r2SCAN predicts that BaZrV2O8 (P-3m1) has a formation enthalpy of -3.12 eV/atom. PET-MAD-S 1.6 (machine-learned potential) predicts that V2WSi6 (C222) has a formation enthalpy of -0.40 eV/atom. SevenNet-l3i5 (machine-learned potential) predicts that PtGaAl2 (Cmcm) has a formation enthalpy of -0.62 eV/atom. PBEsol predicts that ZrRuS (F-43m) has a formation enthalpy of -0.68 eV/atom. r2SCAN+SOC gives ordered GeS0.2Se0.4Te0.4 (I4mm) a formation enthalpy of -0.06 eV/atom. rev-vdW-DF2 predicts that Hf2NbAg (P4/mmm) has a formation enthalpy of -0.03 eV/atom. r2SCAN+D3(BJ) predicts that SrMgGa2 (R3m) has a formation enthalpy of -0.28 eV/atom. HSE06 predicts that MgCaZn3O5 (Imm2) (remark: doubtful: it includes the strain energy of another functional's geometry) has a formation enthalpy of -1.98 eV/atom. LDA predicts that PtAg (P-6m2) has a formation enthalpy of -0.03 eV/atom. SCAN gives MgCu2GeTe3Se (Cm) (remark: doubtful: it includes the strain energy of another functional's geometry) a formation enthalpy of -0.35 eV/atom. SevenNet-l3i5 (machine-learned potential) gives Ti2Ru3Al (Cmmm) a formation enthalpy of -0.81 eV/atom. LDA gives CsGeSbCl6 (P312) a formation enthalpy of -1.26 eV/atom. r2SCAN predicts that MoPt3 (I4/mmm) has a formation enthalpy of -0.28 eV/atom. SevenNet-l3i5 (machine-learned potential) predicts that PtAsS (Pmn21) has a formation enthalpy of -0.40 eV/atom. PBEsol predicts that CaZr2Pt3 (P4/mmm) has a formation enthalpy of -0.94 eV/atom. HSE06 gives aluminum antimonate (Cmmm) (remark: doubtful: it includes the strain energy of another functional's geometry) a formation enthalpy of -2.19 eV/atom. PET-MAD-S 1.6 (machine-learned potential) predicts that ordered Ga0.875Al0.125 (Fm-3m) has a formation enthalpy of 0.13 eV/atom. LDA predicts that MnRh2Al3 (P4/mmm) (remark: doubtful: it includes the strain energy of another functional's geometry) has a formation enthalpy of -0.74 eV/atom. AM05 gives Cu2HgSiSeTe3 (Cm) a formation enthalpy of -0.06 eV/atom. HSE06 gives SrPdSn3 (I4mm) a formation enthalpy of -0.63 eV/atom. r2SCAN+D3(BJ) predicts that Hf2SnSSe5 (P3m1) has a formation enthalpy of -1.23 eV/atom. PBEsol predicts that NiAu2Zn (P4/mmm) has a formation enthalpy of -0.15 eV/atom. PBEsol predicts that Ti2WSi6 (C222) has a formation enthalpy of -0.61 eV/atom. r2SCAN gives CdHg6Te7 (R3m) a formation enthalpy of -0.25 eV/atom. PBEsol gives WNb3Si3Ge (Pm) a formation enthalpy of -0.30 eV/atom. rVV10 gives Ca2Au2CoNiP4 (C222) (remark: doubtful: it includes the strain energy of another functional's geometry) a formation enthalpy of -0.44 eV/atom. PET-OMat-S (machine-learned potential) gives CaMgAuAl (Cmc21) a formation enthalpy of -0.55 eV/atom. HSE06 predicts that ordered Ga0.25Al0.75P0.75Sb0.25 (Amm2) has a formation enthalpy of -0.52 eV/atom. HSE06 predicts that Ti5Si (Cmmm) has a formation enthalpy of -0.28 eV/atom. HSE06 predicts that Sn2Pb5Si (P3m1) has a formation enthalpy of 0.29 eV/atom. PBEsol gives MgAg2TiS4 (I-42m) a formation enthalpy of -0.84 eV/atom. PET-OMAD-S (machine-learned potential) gives Mg2Ti2Zr (I4/mmm) (remark: doubtful: it relaxed to a cell whose proportions differ from the given one's by over 8%) a formation enthalpy of 0.10 eV/atom.